First-principles data

HSE gives Cr2Ge3O10 (Cm) a calculated electronic band gap of 1.51 eV. When BaSe (Fm-3m) is measured, the bulk modulus is 39.6 GPa (298 K, isothermal). r2SCAN+rVV10 gives B2 BaSe an incompressibility of 45 GPa. r²SCAN predicts that Rb3Cu2Br3Cl6 (R-3c) has an incompressibility of 13 GPa. GGA-PBEsol predicts that FeRhAl2 (P4/mmm) has a ΔEf of -0.72 eV/atom. r²SCAN predicts that BaMn2BiAs (I4mm) has a ΔEf of -0.75 eV/atom. r2SCAN+rVV10 predicts that AuInZrO5 (P4212) (no spin) has a ΔEf of -2.00 eV/atom. r2SCAN+rVV10 gives Ti3NbP5 (C2/c) a mean atomic volume of 16.9 Å³ per atom. r²SCAN gives Y2MnNiSi2 (P21/m) a largest site-resolved magnetic moment of 3.60 Bohr magnetons, a saturation magnetic polarisation Js of 0.00 T, a magnitude of the spin polarisation of the Fermi-level density of states of 0.00 % and an energy advantage of parallel spin alignment over the best alternative arrangement of -128 meV per magnetic atom. r²SCAN predicts that SrGeO2 (P21) has a mean atomic volume of 16.4 Å³ per atom. r²SCAN predicts that MgThN2 (P3m1) has an incompressibility of 133 GPa. r2SCAN+rVV10 predicts that NiGaTe2 (P-3m1) has a mean atomic volume of 24.1 Å³ per atom. r2SCAN+rVV10 gives ScGaTe2Se (C2/m) a calculated density of 5.17 g cm⁻³, a formation energy with respect to competing phases of 45 meV per atom and an atomisation energy per atom of 4.04 eV/atom. HSE predicts that BeB2O4 (I4cm) has a calculated direct band gap of 7.31 eV. r2SCAN+D4 predicts that ScZrPt2GeAs (P21/m) has an incompressibility of 166 GPa. r2SCAN+rVV10 gives SiBOF5 (P21/m) a calculated electronic band gap of 8.27 eV. r²SCAN predicts that Co2Ga3 (I4/mmm) has a mean atomic volume of 13.8 Å³ per atom.